crystal; space group; case; theory; remark; result
Ni(iPr-amd)2 adsorbed on Al-terminated Ni2Al3(10-11); -; iPr-amd: N,N'-diisopropylacetamidinate; rev-vdW-DF2; "this method missed its lab check on binding energies; some starts fell apart, so it may be short-lived"; "harmonic free energy of adsorption at 10 Pa (200 °C) -3.37 eV; harmonic free energy of adsorption at 10 Pa (300 °C) -2.99 eV; harmonic free energy of adsorption at 10 Pa (400 °C) -2.61 eV"
(2×1) reconstruction of clean Si(001); -; "band of the symmetric Si-C stretch of CH bonded to three Si (mixed with the Si-P stretch of PH2 bonded to Si; one mode per cell) at the reacting site after the step PH3(g) → PH2* + H* (at the two atoms of one dimer (bare Si and bare C)), supercell cross-section 2.4 nm²"; r2SCAN+rVV10; "the product may have lower forms; less sure, as it couples to atoms that were held"; share of the named motion in the band 46 %
C in-diffusion saddle point at the (111)-oriented Mo surface; -; between the most stable adsorbed and absorbed (≤ 2.15 Å deep) states of C, at 1.9 atoms/nm²; rev-vdW-DF2; -; "vibrational frequency of C in the fixed host (lower of two modes across the path) 587 cm⁻¹; vibrational frequency of C in the fixed host (higher of two modes across the path) 705 cm⁻¹"
TaSi2; P6222; Zr migration by the vacancy mechanism, on Ta's site, paired with a vacancy of Ta; r2SCAN; "this method missed its lab check; an upper bound"; activation energy of diffusion at a fixed vacancy concentration 5.67 eV
SiO2 on (11-20)-oriented SiC (4H polytype); -; "Si atom (bonded to 2 O at 1.60 to 1.90 Å, 1 C at 1.90 Å and 1 Si at 2.44 Å; 1.6 Å from the defect's centre; 0.6 Å into the amorphous SiO2 from the interface) at an O vacancy with added H (charge +1; 0.7 Å into the amorphous SiO2 from the interface) in a stack"; r2SCAN ΔSCF on HSE06 geometries; "atoms' shifts narrowly missed their lab check; one small model of the interface; the passivant doesn't stay bonded at the defect; the frozen core made Si's shifts 12% too large in test molecules; includes this model's interface dipole"; core-level Si 2p binding-energy shift (relative to the mean line inside the 4H-SiC without the defect) 2.09 eV
gaseous Cu(acac)(py); -; name: (acetylacetonato)(pyridine)copper; G0W0@ωB97X-D3(BJ)//ωB97X-D3(BJ); not checked against measurements; "binding energy of occupied level 31 (counted from the highest, with levels of like energy grouped) 25.9 eV; binding energy of occupied level 32 (counted from the highest, with levels of like energy grouped) 29.9 eV; binding energy of occupied level 33 (counted from the highest, with levels of like energy grouped) 30.4 eV"
tetragonal Hf0.5Zr0.5O2 (P42/nmc) doped with carbon on 1.56% of the anion sites, charge-balanced by oxygen vacancies on 1.56% of the O sites; -; stress-free, Hf16Zr16CO62 SQS supercell, one configuration; HSE06; "the same calculation in r2SCAN+rVV10 missed its lab check; the tetragonal cell is distorted, and is tetragonal only on average; the cell is held, and may deform if free"; "mean static permittivity (at fixed strain) 59.8; lowest principal static permittivity (at fixed strain) 19.5; middle principal static permittivity (at fixed strain) 50.9; highest principal static permittivity (at fixed strain) 108.9"
8-cation-layer free-standing (100) slab of NaCl-type GaN (Fm-3m); -; 2×2 surface unit cell, area 36 Å², H2O adsorbed on both sides, 3 on each; r2SCAN+rVV10; "not checked against measurements; it may have no barrier to the lower form; only metastable"; "mean bond length of N bound to 5 cations (at the surface) 2.05 Å; mean Bader charge of N bound to 5 cations (at the surface) -1.67 e; mean bond length of NH2 bound to 1 cation (at the surface) 1.92 Å; mean Bader charge of NH2 bound to 1 cation (at the surface) -0.56 e; mean bond length of NH3 bound to 1 cation (at the surface) 2.04 Å; mean Bader charge of NH3 bound to 1 cation (at the surface) 0.13 e"